| crystal | case | method | remark | P–O distance for the bond formed in the reaction, in the product [angstrom] | H–O distance for the bond formed in the reaction, in the product [angstrom] |
|---|---|---|---|---|---|
| amorphous SiO2 surface with an OH density of 4.1 nm⁻² | reaction O-H* + O-PCl2* → (O)2PCl* + HCl (later ligand exchange; following O-H* + PCl3 → O-PCl2* + HCl; the grafted P is bonded to one O of the surface), surface supercell of 1.45 nm² | r²SCAN+rVV10 | one patch of a glass that a learned potential made | 1.64 | 0.96 |